DFT results

At the DFT-LDA level, a (11-20) slab of CoPt3Cu3 in R3m, #160 (5.3 Å film) shows an average DOS within approximately ±0.2 eV of the Fermi level of 1.155 states/eV per atom, a DOS spin polarization near EF of -24.96 % and a highest spin magnetic moment among all atomic sites of 1.792 μ_B.
According to SOGGA, a Si dopant on a Ge site (Si_Ge) (site 1 of 3) in La2Ni3PtGe4 in C222, #21 (1 in 12) has an average DOS within approximately ±0.4 eV of the Fermi level of 0.615 states/eV per atom.
At the r²SCAN level, a Fe dopant on a Ge site (Fe_Ge) (site 3 of 3) in CaGeO3 wollastonite in P-1, #2 (1 in 6) shows a substitutional energy of 2.02 eV.
According to r²SCAN, a (110) slab of NbNi2 in Cmcm, #63 (7.7 Å film) has a calculated energy band gap of 0.00 eV.
At the r²SCAN level, a neutral vacancy on the Pt sublattice (V_Pt) (next to 1 S and 5 Se) in TaPt2S2Se4 in Cm, #8 (27-atom cell, from the pure elements) (remark: doubtful: it includes the strain energy of another functional's geometry) shows a formation enthalpy of 1.63 eV.
According to DFT-LDA, a Cr dopant on a Si site (Cr_Si) in pyrite-type SiN2 (1 in 16) (remark: doubtful) has a calculated largest Eg near the Fermi energy of 2.045 eV.
According to r²SCAN, a (100) slab of CdZn2STe2 in I-4m2, #119 (6.3 Å film) has a surface energy γ of 0.32 J/m^2.
According to HSE, ZrNbCN in P3m1, #156 has an average DOS within approximately ±0.4 eV of the Fermi level of 0.193 states/eV per atom, an arithmetic mean of the Voigt and Reuss shear moduli of 172.3 GPa, a Young's modulus (Voigt–Reuss–Hill average) of 428.7 GPa, an elastic stiffness constant C11 of 528.9 GPa, an elastic stiffness constant C12 of 166.4 GPa and an elastic stiffness constant C13 of 127.8 GPa.
At the HSE level, YScN2 in C2 shows a calculated largest Eg near the Fermi energy of 1.011 eV and a calculated HOMO-LUMO energy gap ΔEHL of 1.011 eV.
At the HSEsol level, the (010) surface of TaNb2Mo3 in Amm2 (8.0 Å film) shows a work function φ of 3.69 eV.
At the SevenNet-0 (machine-learned potential) level, Y5Ir2O12 in C2/m, #12 shows an average volume per atom of 13.5 Å³ per atom.
At the r2SCAN+SOC level, the (100) surface of Ti2NbZn in I4/mmm (3.9 Å film) shows a work function φ of 3.92 eV.
At the r2SCAN+D3(BJ) level, a Bi dopant on a Te site (Bi_Te) (site 2 of 2) in TaTe2H in R3m, #160 (1 in 32) shows a total spin magnetic moment of the cell of 1 μ_B and a highest spin magnetic moment among all atomic sites of 0.195 μ_B.
At the r²SCAN level, BaMg2AuAg in I4mm, #107 shows a lattice constant a of 4.495 Å and a c of 12.79 Å.
According to optPBE-vdW, a S dopant on a Te site (S_Te) in SbTeI in C2/m, #12 (1 in 12) (remark: doubtful: it includes the strain energy of another functional's geometry) has a substitutional energy of -0.34 eV.
At the HSE level, an Au dopant on a Pt site (Au_Pt) (4-fold site) in Ca2TaPt3Si4 in C222, #21 (1 in 9) shows a substitutional energy of 1.26 eV.
At the r²SCAN level, Hf6AgSb2 in P-62m, #189 shows an average volume per atom of 21.4 Å³ per atom.
At the GGA-PBEsol level, a (11-20) slab of MgBeZnTe3 in P3m1, #156 (10.6 Å film) shows an EA of 3.53 eV.
According to r2SCAN+rVV10, a Pd dopant on a Co site (Pd_Co) (5-fold site) in YCo2Ge2 in Cmme, #67 (1 in 12) has an average DOS within approximately ±0.4 eV of the Fermi level of 0.649 states/eV per atom.
At the r2SCAN+rVV10 level, Co6Pd in I4/mmm, #139 shows an average DOS within approximately ±0.2 eV of the Fermi level of 0.752 states/eV per atom, a DOS spin polarization near EF of -61.31 % and a highest spin magnetic moment among all atomic sites of 2.053 μ_B.
At the HSE level, a Li dopant on an Al site (Li_Al) in CsCl-type IrAl (1 in 16) (remark: doubtful: it includes the strain energy of another functional's geometry) shows a substitutional energy of -0.07 eV.
At the HISS level, CoIn8 in P-62m shows an average DOS within approximately ±0.2 eV of the Fermi level of 0.342 states/eV per atom.
According to GGA-PBEsol, the (11-20) surface of HfNb2VN4 in P3m1 (4.4 Å film) has a work function φ of 3.92 eV.
At the optB88-vdW level, BaSrZn2O4 in Amm2, #38 shows an E_form of -2.35 eV/atom.